| compound | space group | case | expt. | method | result |
|---|---|---|---|---|---|
| MgCd5Se4Te2 | P3m1 | Cl substituting for Se (site 3 of 4), substituted fraction x = 1/12 | - | r2SCAN | lattice parameter a 4.452 Å; c-axis length 21.60 Å; ⟨d⟩ from the doped site to its 4 NNs 2.840 Å; volume change per atom 1.203 % |
| iridium (Ir) | - | - | a = 3.839 Å (293 K) | PBEsol | lattice parameter a 3.830 Å |